| formula | system | method | Si–O(leaving group) distance [Å] | imaginary frequency magnitude [cm⁻¹] |
|---|---|---|---|---|
| the second transition state in the aqueous cleavage of the Si-O bond of Si(OH)2F-OSi(OH)3 (a cluster model of SiO2) by HF with acetic acid | 3 further explicit waters, etchant at 1 mol/L, its parts already together, associative path; at this point: 2 H transfers | B3LYP-D4/C-PCM | 1.815 | 740 |